Relaxed structures from a DFT study of CH2 adsorbed on Rh(111) precovered with 3.0 PF3 per nm²

They can include metastable forms and reference structures, such as a clean host or a free molecule. Learned potentials proposed many of the starting structures, and made any amorphous part.

A slab (CF9H2P3Rh64), relaxed in rev-vdW-DF2 with the first 32 atoms held:
79
Lattice="10.7803 0 0 -5.3901 9.336 0 0 0 22.5" pbc="T T F"
Rh 0 1.556 6
Rh 2.695 1.556 6
Rh 5.39 1.556 6
Rh 8.085 1.556 6
Rh -1.347 3.89 6
Rh 1.347 3.89 6
Rh 4.043 3.89 6
Rh 6.738 3.89 6
Rh -2.695 6.224 6
Rh 0 6.224 6
Rh 2.695 6.224 6
Rh 5.39 6.224 6
Rh -4.043 8.558 6
Rh -1.348 8.558 6
Rh 1.348 8.558 6
Rh 4.043 8.558 6
Rh 1.347 0.778 8.2
Rh 4.043 0.778 8.2
Rh 6.738 0.778 8.2
Rh 9.433 0.778 8.2
Rh 0 3.112 8.2
Rh 2.695 3.112 8.2
Rh 5.39 3.112 8.2
Rh 8.085 3.112 8.2
Rh -1.347 5.446 8.2
Rh 1.347 5.446 8.2
Rh 4.043 5.446 8.2
Rh 6.738 5.446 8.2
Rh -2.695 7.78 8.2
Rh 0 7.78 8.2
Rh 2.695 7.78 8.2
Rh 5.39 7.78 8.2
Rh 5.402 0.014 10.345
Rh 2.693 0.001 10.383
Rh 8.078 0.009 10.383
Rh 10.767 0 10.381
Rh 1.347 2.34 10.372
Rh 4.041 2.332 10.359
Rh 6.741 2.335 10.391
Rh 9.424 2.334 10.355
Rh -0.002 4.67 10.373
Rh 2.688 4.67 10.388
Rh 5.381 4.665 10.382
Rh 8.074 4.667 10.375
Rh -1.35 7.007 10.382
Rh 1.343 7.01 10.359
Rh 4.035 7.004 10.377
Rh 6.727 7.001 10.358
Rh -0.011 1.562 12.52
Rh 2.66 1.566 12.521
Rh 8.105 1.578 12.523
Rh -1.354 3.894 12.522
Rh 4.037 3.886 12.532
Rh -2.708 6.237 12.523
Rh -0.019 6.213 12.516
Rh 2.678 6.234 12.528
Rh 5.383 6.232 12.526
Rh -4.045 8.557 12.525
Rh 5.362 1.574 12.617
Rh 1.345 8.545 12.625
Rh -1.369 8.557 12.585
Rh 1.339 3.895 12.705
Rh 6.728 3.895 12.712
Rh 4.036 8.559 12.705
C 5.448 0.041 13.93
H -0.96 8.789 14.293
P 1.304 3.896 14.84
P 6.763 4.015 14.846
P 4.011 8.543 14.841
H 5.837 0.293 14.932
F 8.654 0.36 15.624
F 0.539 2.751 15.614
F 2.664 3.815 15.637
F 8.09 4.453 15.583
F 5.777 4.994 15.597
F 0.681 5.122 15.615
F 3.371 7.323 15.614
F 5.372 8.603 15.636
F 6.47 2.728 15.713

A slab (CF9H2P3Rh64), relaxed in rev-vdW-DF2 with the first 32 atoms held:
79
Lattice="10.7803 0 0 -5.3901 9.336 0 0 0 22.5" pbc="T T F"
Rh 0 1.556 6
Rh 2.695 1.556 6
Rh 5.39 1.556 6
Rh 8.085 1.556 6
Rh -1.347 3.89 6
Rh 1.347 3.89 6
Rh 4.043 3.89 6
Rh 6.738 3.89 6
Rh -2.695 6.224 6
Rh 0 6.224 6
Rh 2.695 6.224 6
Rh 5.39 6.224 6
Rh -4.043 8.558 6
Rh -1.348 8.558 6
Rh 1.348 8.558 6
Rh 4.043 8.558 6
Rh 1.347 0.778 8.2
Rh 4.043 0.778 8.2
Rh 6.738 0.778 8.2
Rh 9.433 0.778 8.2
Rh 0 3.112 8.2
Rh 2.695 3.112 8.2
Rh 5.39 3.112 8.2
Rh 8.085 3.112 8.2
Rh -1.347 5.446 8.2
Rh 1.347 5.446 8.2
Rh 4.043 5.446 8.2
Rh 6.738 5.446 8.2
Rh -2.695 7.78 8.2
Rh 0 7.78 8.2
Rh 2.695 7.78 8.2
Rh 5.39 7.78 8.2
Rh -1.354 6.99 10.35
Rh 2.69 0.002 10.365
Rh 5.389 0.009 10.363
Rh 8.082 0.01 10.378
Rh 10.769 0.006 10.378
Rh -1.351 2.34 10.359
Rh 1.352 2.336 10.414
Rh 4.05 2.336 10.365
Rh 6.746 2.341 10.366
Rh -0.009 4.665 10.377
Rh 2.689 4.664 10.38
Rh 5.38 4.668 10.381
Rh 8.074 4.663 10.379
Rh 1.342 7.003 10.358
Rh 4.035 7.009 10.378
Rh 6.729 7.008 10.358
Rh -0.031 1.574 12.525
Rh 8.051 1.562 12.524
Rh -1.372 3.902 12.53
Rh 4.018 3.935 12.528
Rh 2.675 6.24 12.518
Rh 5.386 6.234 12.522
Rh -2.7 6.261 12.519
Rh -0.037 6.27 12.524
Rh -4.071 8.549 12.526
Rh 1.348 8.545 12.526
Rh 2.654 1.572 12.582
Rh 5.365 1.551 12.618
Rh -1.361 8.562 12.611
Rh 1.317 3.92 12.716
Rh 6.716 3.895 12.691
Rh 4.03 8.57 12.71
C 4.117 0.709 13.971
H 3.132 1.246 14.342
P 6.678 3.883 14.828
P 1.216 4.078 14.844
P 4.016 8.573 14.844
H 4.585 0.448 14.937
F 10.168 0.377 15.628
F 7.348 2.688 15.616
F 5.295 3.882 15.593
F -0.185 4.055 15.576
F 7.355 5.063 15.626
F 1.811 5.346 15.576
F 4.618 7.342 15.629
F 2.645 8.666 15.622
F 1.925 2.984 15.739

A slab (CF9H2P3Rh64), relaxed in rev-vdW-DF2 with the first 32 atoms held:
79
Lattice="10.7803 0 0 -5.3901 9.336 0 0 0 22.5" pbc="T T F"
Rh 0 1.556 6
Rh 2.695 1.556 6
Rh 5.39 1.556 6
Rh 8.085 1.556 6
Rh -1.347 3.89 6
Rh 1.347 3.89 6
Rh 4.043 3.89 6
Rh 6.738 3.89 6
Rh -2.695 6.224 6
Rh 0 6.224 6
Rh 2.695 6.224 6
Rh 5.39 6.224 6
Rh -4.043 8.558 6
Rh -1.348 8.558 6
Rh 1.348 8.558 6
Rh 4.043 8.558 6
Rh 1.347 0.778 8.2
Rh 4.043 0.778 8.2
Rh 6.738 0.778 8.2
Rh 9.433 0.778 8.2
Rh 0 3.112 8.2
Rh 2.695 3.112 8.2
Rh 5.39 3.112 8.2
Rh 8.085 3.112 8.2
Rh -1.347 5.446 8.2
Rh 1.347 5.446 8.2
Rh 4.043 5.446 8.2
Rh 6.738 5.446 8.2
Rh -2.695 7.78 8.2
Rh 0 7.78 8.2
Rh 2.695 7.78 8.2
Rh 5.39 7.78 8.2
Rh 5.382 0.012 10.345
Rh 2.689 0.012 10.362
Rh 8.081 -0.001 10.399
Rh 10.773 0.003 10.377
Rh 1.344 2.343 10.372
Rh 4.042 2.331 10.36
Rh 6.738 2.331 10.386
Rh 9.423 2.334 10.355
Rh -0.002 4.67 10.374
Rh 2.692 4.669 10.385
Rh 5.386 4.668 10.379
Rh 8.076 4.663 10.379
Rh -1.345 6.999 10.366
Rh 1.35 7.013 10.376
Rh 4.039 7.006 10.38
Rh 6.733 7.002 10.357
Rh -0.008 1.565 12.52
Rh 2.666 1.562 12.514
Rh 8.114 1.573 12.523
Rh -1.357 3.897 12.523
Rh 4.037 3.886 12.53
Rh -2.697 6.246 12.528
Rh -0.016 6.212 12.52
Rh 2.693 6.225 12.524
Rh 5.391 6.226 12.525
Rh -4.023 8.556 12.529
Rh 5.365 1.574 12.621
Rh -1.389 8.549 12.619
Rh 1.334 8.553 12.582
Rh 1.34 3.895 12.708
Rh 6.731 3.891 12.704
Rh 4.055 8.557 12.714
C 5.273 0.045 13.936
H 0.857 8.773 14.305
P 1.337 3.897 14.842
P 6.714 3.879 14.841
P 4.226 8.559 14.845
H 4.856 0.311 14.925
F 10.482 0.329 15.568
F 2.08 2.745 15.626
F 7.356 2.661 15.617
F -0.031 3.835 15.628
F 5.339 3.916 15.619
F 7.435 5.035 15.636
F 1.969 5.118 15.621
F 4.829 7.302 15.589
F 2.928 8.712 15.736

A slab (CF9H2P3Rh64), relaxed in rev-vdW-DF2 with the first 32 atoms held:
79
Lattice="10.7803 0 0 -5.3901 9.336 0 0 0 22.5" pbc="T T F"
Rh 0 1.556 6
Rh 2.695 1.556 6
Rh 5.39 1.556 6
Rh 8.085 1.556 6
Rh -1.347 3.89 6
Rh 1.347 3.89 6
Rh 4.043 3.89 6
Rh 6.738 3.89 6
Rh -2.695 6.224 6
Rh 0 6.224 6
Rh 2.695 6.224 6
Rh 5.39 6.224 6
Rh -4.043 8.558 6
Rh -1.348 8.558 6
Rh 1.348 8.558 6
Rh 4.043 8.558 6
Rh 1.347 0.778 8.2
Rh 4.043 0.778 8.2
Rh 6.738 0.778 8.2
Rh 9.433 0.778 8.2
Rh 0 3.112 8.2
Rh 2.695 3.112 8.2
Rh 5.39 3.112 8.2
Rh 8.085 3.112 8.2
Rh -1.347 5.446 8.2
Rh 1.347 5.446 8.2
Rh 4.043 5.446 8.2
Rh 6.738 5.446 8.2
Rh -2.695 7.78 8.2
Rh 0 7.78 8.2
Rh 2.695 7.78 8.2
Rh 5.39 7.78 8.2
Rh 2.706 0.009 10.37
Rh 5.387 0 10.362
Rh 8.068 0.007 10.365
Rh 10.775 0 10.368
Rh 1.34 2.327 10.384
Rh 4.037 2.328 10.376
Rh 6.732 2.329 10.38
Rh 9.43 2.328 10.38
Rh -2.696 4.669 10.36
Rh -0.003 4.67 10.377
Rh 2.689 4.669 10.358
Rh 5.386 4.683 10.397
Rh -4.038 7.021 10.363
Rh -1.351 7.006 10.377
Rh 1.337 7.003 10.375
Rh 4.028 7.022 10.366
Rh 5.383 1.547 12.53
Rh -0.011 1.591 12.529
Rh -1.365 3.89 12.52
Rh 1.347 3.89 12.524
Rh 4.036 3.89 12.522
Rh 6.725 3.892 12.524
Rh -2.686 6.197 12.531
Rh 2.669 6.201 12.522
Rh -1.376 8.557 12.524
Rh 1.351 8.553 12.519
Rh 5.386 6.185 12.586
Rh -4.055 8.527 12.612
Rh 4.034 8.533 12.628
Rh 2.681 1.546 12.706
Rh 8.082 1.545 12.695
Rh -0.007 6.228 12.704
C 5.376 7.855 13.962
H 5.368 6.701 14.316
P 8.073 1.521 14.833
P 2.753 1.647 14.84
P -0.015 6.231 14.839
H 5.401 8.343 14.951
F 7.343 0.354 15.606
F 4.136 1.48 15.584
F 9.445 1.458 15.618
F 7.438 2.728 15.627
F 2.275 2.958 15.583
F -0.611 4.995 15.621
F 1.351 6.335 15.624
F -0.79 7.365 15.62
F 1.931 0.617 15.712

A slab (CF9H2P3Rh64), relaxed in rev-vdW-DF2 with the first 32 atoms held:
79
Lattice="10.7803 0 0 -5.3901 9.336 0 0 0 22.5" pbc="T T F"
Rh 0 1.556 6
Rh 2.695 1.556 6
Rh 5.39 1.556 6
Rh 8.085 1.556 6
Rh -1.347 3.89 6
Rh 1.347 3.89 6
Rh 4.043 3.89 6
Rh 6.738 3.89 6
Rh -2.695 6.224 6
Rh 0 6.224 6
Rh 2.695 6.224 6
Rh 5.39 6.224 6
Rh -4.043 8.558 6
Rh -1.348 8.558 6
Rh 1.348 8.558 6
Rh 4.043 8.558 6
Rh 1.347 0.778 8.2
Rh 4.043 0.778 8.2
Rh 6.738 0.778 8.2
Rh 9.433 0.778 8.2
Rh 0 3.112 8.2
Rh 2.695 3.112 8.2
Rh 5.39 3.112 8.2
Rh 8.085 3.112 8.2
Rh -1.347 5.446 8.2
Rh 1.347 5.446 8.2
Rh 4.043 5.446 8.2
Rh 6.738 5.446 8.2
Rh -2.695 7.78 8.2
Rh 0 7.78 8.2
Rh 2.695 7.78 8.2
Rh 5.39 7.78 8.2
Rh 5.4 0.011 10.345
Rh 8.075 0.008 10.361
Rh 10.77 0.007 10.382
Rh 1.342 2.333 10.369
Rh 4.035 2.336 10.363
Rh 6.743 2.335 10.384
Rh 9.43 2.329 10.371
Rh -0.007 4.675 10.356
Rh 2.695 4.674 10.383
Rh 5.389 4.662 10.377
Rh 8.073 4.662 10.374
Rh -1.347 7.012 10.383
Rh 1.346 7.004 10.379
Rh 4.03 6.999 10.38
Rh 6.721 7.005 10.363
Rh -2.691 9.334 10.377
Rh 2.668 1.578 12.517
Rh 8.096 1.558 12.518
Rh -1.352 3.905 12.521
Rh 1.33 3.893 12.515
Rh 4.028 3.876 12.53
Rh -2.706 6.236 12.516
Rh -0.028 6.194 12.521
Rh 5.389 6.241 12.53
Rh -4.053 8.544 12.526
Rh 4.023 8.559 12.525
Rh 5.365 1.575 12.617
Rh -1.369 8.559 12.59
Rh 1.356 8.566 12.617
Rh -0.007 1.557 12.712
Rh 6.726 3.896 12.707
Rh 2.681 6.223 12.713
C 5.452 0.051 13.93
H -0.962 8.82 14.299
P 0.025 1.578 14.847
P 6.754 3.866 14.843
H 5.875 0.257 14.929
P 2.636 6.169 14.852
F 9.869 0.592 15.648
F 1.368 1.259 15.613
F 7.309 2.591 15.6
F -0.347 2.9 15.625
F 2.5 4.782 15.593
F 7.586 4.949 15.633
F 1.5 6.927 15.646
F 5.407 4.005 15.655
F 3.865 6.73 15.666
